First-principles data

TS2 of Ge–Si bond oxidation by H2O2(aq), Ge(SiH3)(OH)F–SiH3 model cluster of SiGe, 3 further explicit waters, etchant at 1 mol/L, multistep oxidation; at this point: Ge-Si breaks and 2 H transfers by ωB97M-V/SMD//B3LYP-D4 → WBI of the Ge–Si bond to the leaving group 0.52, IAO net charge q(Ge) of the central atom 0.64 e, IAO charge on the leaving Si 0.78 e
transition state of the first step in aqueous-phase Ge-Si cleavage of the SiGe model compound GeH2F-SiH3 by F⁻, 3 further explicit waters, etchant at 1 mol/L, direct path with no adduct; at this point: Ge-F forms, Ge-O forms and Ge-Si breaks by ωB97M-V/SMD//B3LYP-D4 → WBI of the Ge–Si bond to the leaving group 0.22, IAO net charge q(Ge) of the central atom 1.19 e, IAO charge on the leaving Si -0.25 e